| crystal | symmetry | case | method | remark | result |
|---|---|---|---|---|---|
| monoclinic hafnium oxide | P21/c | Ta–N defect pair (Ta_Hf–N_i), charge 0, on the O site with 3 Hf at 2.04 to 2.14 Å | r2SCAN | such values missed their lab check | O 1s XPS binding energy shift from the pristine host (initial-state approximation, one atom 3.2 Å away from the defect center) -0.39 eV; O 1s XPS binding energy shift from the pristine host (initial-state approximation, one atom 3.3 Å away from the defect center) 0.00 eV; initial-state O 1s ΔBE referenced to the defect-free host (1 atom, distance to defect center 3.4 Å, algebraic minimum over 2 nonequivalent sites at that distance) -0.02 eV; O 1s BE shift vs. defect-free bulk in the initial-state approximation (single atom 3.4 Å from the defect centre, higher-valued of 2 environments at this distance) 0.18 eV; O 1s XPS binding energy shift from the pristine host (initial-state approximation, one atom 3.7 Å away from the defect center) 0.05 eV; O 1s XPS binding energy shift from the pristine host (initial-state approximation, one atom 5.7 Å away from the defect center) -0.17 eV |
| bare Pt(111) | - | adsorbed atomic Cl, coverage 0.94 per nm² | r2SCAN on r2SCAN+rVV10 geometries | - | Φ (with adsorbate) 5.62 eV |
| F on O's site in amorphous Ga-Zn oxide (Ga:Zn = 5:1) | - | Fermi level at the conduction band minimum, against ½F2 and ½O2 | HSE06 (relaxed in HSE06) | a learned potential made the glass; not checked against measurements | site-to-site variation (standard deviation) of ΔH_f for the defect with charge +1 0.39 eV; site-to-site variation (standard deviation) of ΔH_f for the defect with charge -1 0.43 eV |
| HCOOH* → COOH* + H* on Rh(111) with 2.5 Me-amd per nm² | - | 1.57 nm² cell, Me-amd: N,N'-dimethylacetamidinate | rev-vdW-DF2 | not checked against measurements | ΔE of reaction with adsorbates at infinite separation -0.71 eV |
| HfO2 (orthorhombic, Pca21, polar) with 3.12% of the anions replaced by N and 3.12% by F | - | stress-free, Hf32O60N2F2 cell | r2SCAN+rVV10 | - | mean polar displacement of the anions from their fluorite sites 0.281 Å |
| MeOH adsorbed on InP(100)-(2×2), ending in P dimers with one H each | - | coverage 0.72 per nm², intact | r2SCAN+rVV10 | - | net Bader charge of the adsorbate -0.02 e; adsorbate-induced shift of the vacuum level -0.36 eV |
| (01-12) GaF3 at the fivefold site | - | ligand transfer F* + HCOOH → HCOO* + HF, which hands HCOO to a top Ga atom (originally bonded to 5 F), 2.01 nm² cell | RPBE//r2SCAN+rVV10 | r2SCAN+rVV10 missed its lab check on barriers; a lower path may exist | intrinsic barrier from the adsorbed state 1.34 eV; TS energy relative to separated reactants 0.44 eV; reverse reaction barrier with the products still adsorbed 1.60 eV; overall activation energy with desorption included, taken as the largest climb from any state to a later one 1.34 eV |
| indium gallium oxide (amorphous, 1 In per 1 Ga) | - | Ga atom (bonded to 5 O at 1.87 to 2.05 Å), defect-free, quenched sample 6 | LAK on r2SCAN geometries | such values missed their lab check; a learned potential made the glass | gallium-71 quadrupolar coupling C_Q 17.5 MHz |
| SiO2(101) (α-cristobalite, 4.9 single silanols/nm²) | - | reaction La-O-H* + Zr(NMe2)4 → La-O-Zr(NMe2)3* + HNMe2 (next cycle's ligand exchange; following O-H* + LaCp3 → O-La(C5H5)2* + CpH and then O-La(C5H5)2* + H2O → O-La(C5H5)(OH)* + CpH and then O-La(C5H5)(OH)* + H2O → O-La(OH)2* + CpH; the grafted La is bonded to two O and two OH of the surface), 1.63 nm² cell | rev-vdW-DF2//r2SCAN+rVV10 | not checked against measurements; the starting surface has a lower form | energy of the separated products relative to the separated reactants -1.73 eV; energy of the adsorbed products relative to the separated reactants, prior to desorption -2.77 eV; volatile by-product desorption energy 1.03 eV |
| Ni(CH2CHCH2)(CH2CHCH) adsorbed on the (100) facet of NiAl with Al as the terminating layer | - | - | rev-vdW-DF2 | this method missed its lab check | formation energy relative to Ni(s), CH4(g) and H2(g) 3.39 eV |
| TiB2 (titanium diboride) | P6/mmm | interstitial Cd diffusion | optB86b-vdW on r2SCAN geometries | not checked against measurements; may not be converged with the cell's size | dissolution energy of Cd at the rate-limiting saddle point (reference: bulk cadmium) 15.32 eV |
| W (tungsten) | Im-3m | C_i-O_i defect pair, 108-site supercell, 2.95 Å apart, sharing 1 host neighbour, C beside 6 W, O beside 4 W | RPBE on rescaled r2SCAN geometries | not checked against measurements; the interaction reaches far, so further shells and periodic images may matter | binding energy (positive for attraction) 0.392 eV |
| GaN (gallium nitride) | P63mc | cleavage along a (10-10) plane doped with P at N sites, wurtzite structure, 1.51 P per nm² or 1 per 4 primitive cells of the plane, neutral cell, cut between atomic planes 1.84 Å apart, with Ga and N outermost on both sides | PBEsol on rescaled r2SCAN geometries | not checked against measurements | E_seg per P atom (bulk → relaxed cleavage surface, negative values weaken cohesion) -2.01 eV; relative change in relaxed W_sep vs. the pure crystal -13.7 %; ideal work of separation to form two relaxed surfaces 3.06 J m⁻² |
| indium zinc oxide (amorphous, 1 In per 2 Zn) | - | Zn atom (bonded to 5 O; to 4 O without the defect; 3.73 Å from the defect) at interstitial H (charge -1; as a hydroxyl; nearest metals Zn at 2.4 Å, Zn at 2.4 Å, Zn at 2.4 Å, Zn at 2.4 Å and In at 2.5 Å) | HSE06 on r2SCAN geometries | such values missed their lab check; a learned potential made the glass; it may ionize in a larger cell; metals trap two of the electrons, and in HSE06 such forms are almost never as stable as charge +1 | ⁶⁷Zn NQCC (C_Q) -22.3 MHz |
| indium zinc oxide (amorphous, 5 In per 1 Zn) | - | O atom (bonded to 4 In; 3.84 Å from the defect) at an O vacancy holding one H (charge -1; as H on metal; the missing O was bonded to 4 In; nearest metals In at 1.9 Å, In at 2.0 Å, In at 2.3 Å, In at 2.9 Å and Zn at 3.7 Å) | HSE06 on r2SCAN geometries | such values missed their lab check; a learned potential made the glass; it may ionize in a larger cell; metals trap two of the electrons, and in HSE06 such forms are almost never as stable as charge +1 | C_Q (e²qQ/h) of ¹⁷O -1.52 MHz |
| HfZrO4 (HZO) | Pc | N–W defect pair (N_O–W_Hf), polar orthorhombic phase, Hf and Zr in alternate (001) planes, charge -1, spin 1, on the O site with 2 Hf and 2 Zr at a mean 2.19 Å, about C1 symmetry, nucleus: N with 1 W at 2.05 Å, 2 Zr at 2.09 to 2.18 Å and 1 Hf at 2.19 Å, part of the defect, 2.05 Å from the atom with the most spin | HSE06 | - | l = 1 component of the spin population in the atom's PAW sphere 0.019 electrons |
| an extra Rh atom in amorphous SiO2 of low density | - | charge -1, Fermi level at mid-gap, mean over cells' lowest sites | PBEsol on r2SCAN geometries | not checked against measurements; the glass is a bond-switching model | solution energy relative to bulk Rh 5.34 eV; dissolution energy with respect to a free Rh atom -1.33 eV |
| silicon vacancy (V_Si) near the interface of SiO2 with (001)-oriented Si0.5Ge0.5 coherently strained to silicon | - | 7.9 Å into the Si0.5Ge0.5 from interface 1, at a site bonded to 2 Ge + 2 Si, Fermi level at the VBM of Si0.5Ge0.5, against Si | HISS | one site in one model; not checked against measurements | E_f (q = 0) 3.83 eV; E_f (q = -1) 4.30 eV; E_f (q = -2) 5.08 eV |
| Si-doped BP (F-43m, 6.25% of P sites substituted, 2.7×10²¹ cm⁻³) | - | periodic array of neutral dopants, at the undoped r2SCAN lattice, no spin-orbit coupling | TASK on r2SCAN geometries | the same calculation in HSE06 missed its lab check | theoretical bandgap shift of the undoped host with the same number of holes and a uniform compensating background 0.040 eV; Drude effective mass of the pure host with as many valence-band holes on a homogeneous negative background 0.404 m_0; bare plasma frequency ω_p of the pristine host at equal hole density in a uniform neutralising background 3.02 eV |
| Si2CN4 (silicon carbodiimide nitride) | Aea2 | Mo at the Si position | DD-RSH-CAM | - | highest stable charge q 2 e |
| MoC (molybdenum monocarbide) | P-6m2 | Fe at the C position, rich limits set by the pure elements or spontaneous vacancies, ignoring other compounds | optB86b-vdW on r2SCAN geometries | not checked against measurements | Fe impurity formation energy in the Mo-rich limit, referenced to bulk Fe 3.96 eV; Fe impurity formation energy in the C-rich limit, referenced to bulk Fe 4.41 eV |
| the reaction HfH(cyclo[CCHCHCHCH])Cp(NH)Cl* → Hf(cyclo[CCHCHCHCH])Cp(NH)Cl* + H* on Hf/N-terminated HfN(100) | - | - | rev-vdW-DF2 | this method puts whole depositions too far uphill | ΔE of reaction with adsorbates at infinite separation 0.74 eV |
| clean Ru(0001) surface | - | band of the rock of CH2 bonded to C and Ru (mixed with the skeletal bend at CH bonded to two C, Pt and Ru; Ru-C stretch of CH bonded to two C, Pt and Ru; the lower in wavenumber of 2 such; one mode per cell) at the reacting site after the step Pt(MeCp)Me3 → C9H15Pt* + H* (Pt(MeCp)Me3 dissociates at a C-H bond of the ring's methyl), 1.0 nm² cell | rev-vdW-DF2 | not checked against measurements; the product may have lower forms | infrared band strength per cell for out-of-plane polarisation 0.0 km/mol |
| amorphous In-Ga-Zn oxide (In:Ga:Zn = 4:1:1) | - | In atom (bonded to 6 O at 2.03 to 2.39 Å), defect-free, quenched sample 6 | LAK on r2SCAN geometries | such values missed their lab check, which had only other elements; a learned potential made the glass | nuclear quadrupole interaction constant C_Q(¹¹⁵In) -360 MHz |